Computed values

At the PBE0-D3(BJ)/SMD//B3LYP-D4 with no outer waters level, the aqueous conversion of [Cu(CO3)(H2O)4] (distorted octahedral, doublet, ligand bound by 2 O) to [Cu(CO3)(H2O)2] (square planar, doublet, ligand bound by 2 O) (balanced by liquid water; ligand, in any protonation state: carbonate) (remark: not checked against measurements) shows a ΔG°(25 °C) of -4.9 kJ mol⁻¹. According to rev-vdW-DF2, SiCl3I on Si-terminated CoSi2(111) has a largest Cl-Si bond length inside the adsorbate of 2.05 angstrom and a d(Si–I) in the adsorbate of 2.44 angstrom. At the r2SCAN on r2SCAN+rVV10 geometries level, an O atom (bonded to C, and to Hf of the surface) of intact adsorbed acetone on hydroxylated m-HfO2(-111) slab with 2.3 singly coordinated and 2.3 bridge-bonded OH groups per nm² of surface (at a coverage of 0.76/nm²) (remark: a bond of the surface opens) shows a Bader atomic charge q(O) in the electronic ground state of -1.26 e, a Q_Bader of O (final state, incl. core-hole charge) of -0.73 e and a core-hole-induced increase in the adsorbate's Bader electron count (overestimates CT) of 0.29. At the transition-state theory on rev-vdW-DF2//r2SCAN+rVV10 level, bis(acetylacetonato)dicarbonylruthenium adsorbed on native oxide of molybdenum, modeled as amorphous MoO3 with 4.1 OH per nm² (supercell area 1.46 nm², p_gas = 10 Pa) (remark: not checked against measurements; one patch of a glass that a learned potential made) shows a lg θeq for molecular adsorption at 250 °C, with no reactions considered of -6.4. At the rev-vdW-DF2 level, the Si-terminated IrSi(011) surface with one Si atom at 4.5 Å depth replaced by In (axis convention b < a < c) (remark: a whole plane shifted sideways, so it may depend on the slab's size) shows a vertical position of In above the clean surface's outermost atoms of -4.46 angstrom, a Δr(In) relative to the lattice site of 0.43 angstrom, an In–Ir NN distance of 2.61 angstrom, an In–Si NN distance of 2.88 angstrom, a net Bader charge of In of 0.73 e and a Δr_max (host atoms) of 0.60 angstrom. At the r2SCAN molecular dynamics level, the recoil ejection of Cl from the surface of H/Si(111) (initially one H atop each surface Si) with 5.2 × 10¹⁴ cm⁻² of the H replaced by Cl (single recoil event of 4.949 eV, outermost Cl knocked outward at 0° to the surface normal, 1 Cl-Si bond to the substrate, 1.15 nm² supercell at 0 K) shows an outward normal displacement of Cl at t = 10.27 fs of 0.51 angstrom, an outward normal displacement of Cl at t = 22.85 fs of 1.03 angstrom, an outward normal displacement of Cl at t = 38.25 fs of 1.54 angstrom, an outward normal displacement of Cl at t = 58.05 fs of 2.03 angstrom and an outward normal displacement of Cl at t = 84.45 fs of 2.53 angstrom. At the rev-vdW-DF2 level, the band of the antisymmetric C-H stretch of CH3 bonded to N (the higher in wavenumber of 2 such; 3 modes per cell) at the reacting site after the step O-H* + Hf(NMe2)4 → O-Hf(NMe2)3* + HNMe2 on Ge(100)-(2×1), with one OH and one H on each dimer, and every OH on the same side of the row (1.3 nm² cell) (remark: the product may have lower forms) shows a bond length averaged over the stretching bonds of 1.102 angstrom. At the r2SCAN-D4//ωB97X-D3(BJ) level, the gas-phase dissociative ionization e⁻ + CMe2 → CMe⁺ + CH3 + 2 e⁻ (remark: not checked against measurements; a ground state's spin is unsure) shows a thermodynamic energy threshold E_thr at 0 K of 11.93 eV. At the B3LYP-D4/C-PCM level, the intermediate in the aqueous cleavage of the Si-O bond of Si(CH3)2F-OSiH3 (a cluster model of a low-k organosilicate) by HF2⁻ (3 further explicit waters, etchant at 1 mol/L, associative path; at this point: adduct) shows a length of the Si–O bond to the leaving group of 1.711 angstrom. According to r2SCAN meta-GGA, the (100) face of Al (Fm-3m) (Al atom 2.00 Å beneath the top atom of a relaxed 1×1 slab, 16.0 Å thick, cleaved across a 1.99 Å interlayer gap) has an outward relaxation relative to the bulk-terminated position of 0.00 angstrom, a magnitude of the lateral shift from the unrelaxed bulk position of 0.00 angstrom, a q_Bader of 0.00 e and a d_min(Al-Al) of 2.823 angstrom. According to ωB97M-V/SMD//B3LYP-D4, the aqueous cleavage of the Ge-H bond of GeH3-H by water (3 further explicit waters, in pure water, direct path with no adduct) (remark: this method missed its lab check) has a free energy of the pre-reaction complex with respect to the isolated reactants at 25 °C of 18.4 kJ mol⁻¹, an activation free energy ΔG‡ for Ge–H scission with Ge–O bond formation and 4 H transfers at 25 °C (referenced to infinitely separated reactants) of 187.8 kJ mol⁻¹ and a Gibbs free energy of the product complex relative to the separated reactants at 25 °C of 16.4 kJ mol⁻¹. At the vdW-DF2 level, SiH(NMe2)3 adsorbed on TiN(111), with a full layer of O in the places of the next N (coverage 1.08 per nm², intact) (remark: not checked against measurements; an idealized termination; at best metastable, as a reacted form is lower in r2SCAN+rVV10; a bond of the surface opens) shows a binding energy to the surface (negative if bound) of -1.81 eV. At the LAK on r2SCAN geometries level, an O atom (bonded to 3 In and 1 Zn at 1.99 to 2.30 Å) in amorphous InGaZnO4 of low density (5.53 g/cm³) (defect-free, quenched sample 8) (remark: such values missed their lab check; a learned potential made the glass) shows a ¹⁷O C_Q of -0.91 MHz. According to ωB97X-D3(BJ), the gas-phase ligand exchange InCp + Al(CH3)3 → In(CH3) + Al(CH3)2Cp has an In-C bond length in the first product (bond formed by the reaction) of 2.22 angstrom, an In–C Mayer bond order in the first product (new bond) of 0.96, a Hirshfeld atomic charge of indium in product 1 of 0.27 e, a newly formed Al–C bond distance in product 2 of 2.26 angstrom, a MBO(Al–C) for the new bond in the second product of 1.88 and a partial atomic charge of aluminum in the second product (Hirshfeld method) of 0.50 e. According to optB88-vdW//rev-vdW-DF2, the reaction TiCl4* + SiCl3* → TiCl3* + SiCl4* on Si-terminated C49-TiSi2(021) (axes a < c < b) (remark: this method puts whole depositions too far uphill; the surface itself rearranges) has an energy of reaction with all species adsorbed separately of -0.14 eV. At the PBE0-D3(BJ)//ωB97X-D3(BJ) level, the gas-phase dissociative ionization e⁻ + SiCl3(OSiMe3) → SiCl2(OSiMe3) + Cl⁺ + 2 e⁻ (remark: not checked against measurements) shows a thermodynamic energy threshold E_thr at 0 K of 17.68 eV.